First-principles data

ZnTe (F-43m) with I on 3.12% of the Te sites (5.6×10²⁰ cm⁻³), periodic array of neutral dopants, at the undoped r2SCAN+rVV10 lattice, no spin-orbit coupling
functional: LAK on r²SCAN geometries
remark: not checked against measurements; the sampled k-points may miss some valleys
Fermi level relative to the conduction band minimum: 0.496 eV

Zn2SnO4 (P4122), with 3.12% of O replaced by F (1.5 × 10^21 cm^-3), periodic array of neutral dopants, site beside 3 Zn and 1 Sn, at the undoped r2SCAN lattice, site symmetry 1, no spin-orbit coupling
functional: HSE06 on r²SCAN geometries
remark: not checked against measurements; another form is close in energy, and other methods may prefer it
EF relative to the CB edge (undoped host, rigid bands, equal number of added electrons): 1.385 eV
Fermi-level DOS of the undoped crystal in the rigid-band approximation (RBA) at the same electron density n: 2.2e+21 per eV per cm³

β-Ga2O3 (C2/m) with Ta on 8.33% of the Ga sites (3.2×10²¹ cm⁻³), periodic array of neutral dopants, site beside 6 O, at the undoped r2SCAN lattice, site symmetry m, no spin-orbit coupling
functional: TASK on r²SCAN geometries
remark: not checked against measurements; dopant states pin the Fermi level, so the carrier count is an estimate
Fermi level relative to the conduction band minimum: 1.193 eV

Cl-doped cubic SrTiO3 (Pm-3m) with 1.23% of the O sites substituted (6.2×10²⁰ cm⁻³), periodic array of neutral dopants, at the undoped r2SCAN lattice, no spin-orbit coupling
functional: TASK on r²SCAN geometries
remark: not checked against measurements; forms that distort the whole host were lower
εF − εc for the undoped host with a jellium background at matched electron concentration: 0.103 eV

SnO2:I (P42/mnm, 2.08% of the O sublattice, [I] = 1.1×10²¹ cm⁻³), periodic array of neutral dopants, at the undoped r2SCAN lattice, site symmetry m, no spin-orbit coupling
functional: DFT (r2SCAN)
remark: not checked against measurements; another form is close in energy, and other methods may prefer it
EF relative to the CB edge (undoped host, rigid bands, equal number of added electrons): 1.293 eV
Fermi-level DOS of the undoped crystal in the rigid-band approximation (RBA) at the same electron density n: 1.8e+21 per eV per cm³

rutile GeO2 (P42/mnm) with H on 2.08% of the O sites (1.5×10²¹ cm⁻³), periodic array of neutral dopants, at the undoped r2SCAN lattice, no spin-orbit coupling
functional: LAK on r²SCAN geometries
remark: not checked against measurements
EF relative to the CB edge (undoped host, rigid bands, equal number of added electrons): 1.263 eV
Fermi-level DOS of the undoped crystal in the rigid-band approximation (RBA) at the same electron density n: 2.3e+21 per eV per cm³

I-doped wurtzite CdSe (P6₃mc) with I on 2.78% of the Se sites (4.9×10²⁰ cm⁻³), periodic array of neutral dopants, at the undoped r2SCAN+rVV10 lattice, no spin-orbit coupling
functional: TASK on r²SCAN geometries
remark: not checked against measurements
Fermi level relative to the conduction band minimum: 0.952 eV

selenium-doped AlP (F-43m) with a dopant concentration of 7.6×10²⁰ atoms/cm³ (3.12% of the phosphorus replaced), periodic array of neutral dopants, at the undoped r2SCAN lattice, no spin-orbit coupling
functional: TASK on r²SCAN geometries
remark: not checked against measurements
Fermi level relative to the conduction band minimum: 0.347 eV

GaAlAs2 (P-4m2) with Te on 1.56% of the As sites (3.4×10²⁰ cm⁻³), ordered alloy, periodic array of neutral dopants, at the undoped r2SCAN lattice, no spin-orbit coupling
functional: TASK on r²SCAN geometries
remark: not checked against measurements; the sampled k-points may miss some valleys
Fermi level relative to the conduction band minimum: 0.359 eV

cubic BN (F-43m) doped with Se on 3.12% of the N sites (2.7×10²¹ cm⁻³), periodic array of neutral dopants, at the undoped r2SCAN lattice, no spin-orbit coupling
functional: LAK on r²SCAN geometries
remark: not checked against measurements
εF − εc for the undoped host with a jellium background at matched electron concentration: 0.725 eV

Zn2SnO4 (P4122) with Zr on 6.25% of the Zn sites (1.5×10²¹ cm⁻³), periodic array of neutral dopants, site beside 6 O, at the undoped r2SCAN lattice, site symmetry 2, no spin-orbit coupling
functional: TASK on r²SCAN geometries
remark: not checked against measurements; another form is close in energy, and other methods may prefer it
εF − εc for the undoped host with a jellium background at matched electron concentration: 1.841 eV

F-43m AlSb with [Te_Sb] = 1.1×10²¹ cm⁻³ (6.25% of Sb sites), periodic array of neutral dopants, at the undoped r2SCAN+rVV10 lattice, no spin-orbit coupling
functional: DFT (r2SCAN)
remark: not checked against measurements; the sampled k-points may miss some valleys
Fermi level relative to the conduction band minimum: 0.261 eV

P-4m2 phase of GaAlAs2 in which silicon substitutes for 12.5% of the gallium atoms (1.4×10²¹ dopants per cm³), ordered alloy, periodic array of neutral dopants, at the undoped r2SCAN lattice, no spin-orbit coupling
functional: LAK on r²SCAN geometries
remark: not checked against measurements; the sampled k-points may miss some valleys
Fermi level relative to the conduction band minimum: 0.475 eV

F-43m BAs with [Te_As] = 2.3×10²¹ cm⁻³ (6.25% of As sites), periodic array of neutral dopants, at the undoped r2SCAN lattice, no spin-orbit coupling
functional: TASK on r²SCAN geometries
remark: not checked against measurements
Fermi level relative to the conduction band minimum: 0.466 eV

cubic BN (F-43m) doped with Sn on 6.25% of the B sites (5.3×10²¹ cm⁻³), periodic array of neutral dopants, at the undoped r2SCAN lattice, no spin-orbit coupling
functional: LAK on r²SCAN geometries
remark: not checked against measurements
EF relative to the CB edge (undoped host, rigid bands, equal number of added electrons): 1.097 eV
Fermi-level DOS of the undoped crystal in the rigid-band approximation (RBA) at the same electron density n: 8.2e+21 per eV per cm³

BP (F-43m) with Te on 3.12% of the P sites (1.3×10²¹ cm⁻³), periodic array of neutral dopants, at the undoped r2SCAN lattice, no spin-orbit coupling
functional: LAK on r²SCAN geometries
remark: not checked against measurements
Fermi level relative to the conduction band minimum: 0.292 eV

wz-CdSe (P6_3mc) with Br substituting on 6.25% of the Se sites, 1.1×10²¹ cm⁻³, periodic array of neutral dopants, at the undoped r2SCAN+rVV10 lattice, no spin-orbit coupling
functional: TASK on r²SCAN geometries
remark: not checked against measurements
εF − εc for the undoped host with a jellium background at matched electron concentration: 1.375 eV

sulfur-doped BP (F-43m) with a dopant concentration of 6.7×10²⁰ atoms/cm³ (1.56% of the phosphorus replaced), periodic array of neutral dopants, at the undoped r2SCAN lattice, no spin-orbit coupling
functional: DFT (r2SCAN)
remark: not checked against measurements
Fermi level relative to the conduction band minimum: 0.187 eV

heavily titanium-doped ZnO (P63mc, 6.25% of the zinc replaced, 2.6×10²¹ dopant atoms/cm³), periodic array of neutral dopants, at the undoped r2SCAN lattice, site symmetry m, no spin-orbit coupling
functional: LAK on r²SCAN geometries
remark: not checked against measurements; another form is close in energy, and other methods may prefer it
εF − εc for the undoped host with a jellium background at matched electron concentration: 1.746 eV

GaN:Cl (P6_3mc, N_Cl = 6.1×10²⁰ cm⁻³, substitutional on 1.39% of the N sublattice), periodic array of neutral dopants, at the undoped r2SCAN lattice, no spin-orbit coupling
functional: DFT (r2SCAN)
remark: not checked against measurements
εF − εc for the undoped host with a jellium background at matched electron concentration: 1.343 eV

Si3Ge in the P-4m2 structure with 3.12% substitution of Ge by Te (3.8×10²⁰ cm⁻³), ordered alloy, periodic array of neutral dopants, at the undoped r2SCAN lattice, no spin-orbit coupling
functional: TASK on r²SCAN geometries
remark: not checked against measurements; the sampled k-points may miss some valleys
Fermi level relative to the conduction band minimum: 0.556 eV

Zn2SnO4 (P4122) with H on 1.56% of the O sites (7.7×10²⁰ cm⁻³), periodic array of neutral dopants, site beside 3 Zn and 1 Sn, at the undoped r2SCAN lattice, site symmetry 1, no spin-orbit coupling
functional: TASK on r²SCAN geometries
remark: not checked against measurements
EF relative to the CB edge (undoped host, rigid bands, equal number of added electrons): 0.888 eV
Fermi-level DOS of the undoped crystal in the rigid-band approximation (RBA) at the same electron density n: 1.6e+21 per eV per cm³

bromine-doped CdTe (F-43m) with a dopant concentration of 2.3×10²⁰ atoms/cm³ (1.56% of the tellurium replaced), periodic array of neutral dopants, at the undoped r2SCAN+rVV10 lattice, no spin-orbit coupling
functional: DFT (r2SCAN)
remark: not checked against measurements
Fermi level relative to the conduction band minimum: 0.749 eV

diamond (Fd-3m) with Sb on 0.781% of the C sites (1.4×10²¹ cm⁻³), periodic array of neutral dopants, at the undoped r2SCAN lattice, no spin-orbit coupling
functional: LAK on r²SCAN geometries
remark: not checked against measurements
Fermi level relative to the conduction band minimum: 0.260 eV

ZnSe (F-43m) with Al on 1.56% of the Zn sites (3.4×10²⁰ cm⁻³), periodic array of neutral dopants, at the undoped r2SCAN lattice, no spin-orbit coupling
functional: TASK on r²SCAN geometries
remark: not checked against measurements
EF relative to the CB edge (undoped host, rigid bands, equal number of added electrons): 0.766 eV
Fermi-level DOS of the undoped crystal in the rigid-band approximation (RBA) at the same electron density n: 9.4e+20 per eV per cm³

GaAlAs2 in the P-4m2 structure with 3.12% substitution of Al by Si (3.4×10²⁰ cm⁻³), ordered alloy, periodic array of neutral dopants, at the undoped r2SCAN lattice, no spin-orbit coupling
functional: TASK on r²SCAN geometries
remark: not checked against measurements
EF relative to the CB edge (undoped host, rigid bands, equal number of added electrons): 0.369 eV
Fermi-level DOS of the undoped crystal in the rigid-band approximation (RBA) at the same electron density n: 2.9e+21 per eV per cm³

ZnO (P63mc) with V on 1.39% of the Zn sites (5.9×10²⁰ cm⁻³), periodic array of neutral dopants, at the undoped r2SCAN lattice, no spin-orbit coupling
functional: DFT (r2SCAN)
remark: not checked against measurements
εF − εc for the undoped host with a jellium background at matched electron concentration: 0.872 eV

tellurium-doped AlAs (F-43m) with a dopant concentration of 6.8×10²⁰ atoms/cm³ (3.12% of the arsenic replaced), periodic array of neutral dopants, at the undoped r2SCAN lattice, no spin-orbit coupling
functional: LAK on r²SCAN geometries
remark: not checked against measurements
Fermi level relative to the conduction band minimum: 0.285 eV

Zn2SnO4 (P4122), with 12.5% of Zn replaced by Al (3.1 × 10^21 cm^-3), periodic array of neutral dopants, site beside 6 O, at the undoped r2SCAN lattice, no spin-orbit coupling
functional: DFT (r2SCAN)
remark: not checked against measurements
Fermi level relative to the conduction band minimum: 1.851 eV

anatase TiO2 (I41/amd) with Cl/(Cl+O) = 3.12% (1.8×10²¹ cm⁻³), periodic array of neutral dopants, at the undoped r2SCAN lattice, site symmetry m, no spin-orbit coupling
functional: TASK on r²SCAN geometries
remark: not checked against measurements
εF − εc for the undoped host with a jellium background at matched electron concentration: 0.435 eV

InAlP2 (P-4m2) with S on 6.25% of the P sites (1.4×10²¹ cm⁻³), ordered alloy, periodic array of neutral dopants, at the undoped r2SCAN lattice, no spin-orbit coupling
functional: HSE06 on r²SCAN geometries
remark: not checked against measurements; the Fermi level is uncertain; the sampled k-points may miss some valleys
Fermi level relative to the conduction band minimum: 0.416 eV

sulfur-doped GaP (F-43m) with a dopant concentration of 7.7×10²⁰ atoms/cm³ (3.12% of the phosphorus replaced), periodic array of neutral dopants, at the undoped r2SCAN lattice, no spin-orbit coupling
functional: LAK on r²SCAN geometries
remark: not checked against measurements; the sampled k-points may miss some valleys
Fermi level relative to the conduction band minimum: 0.216 eV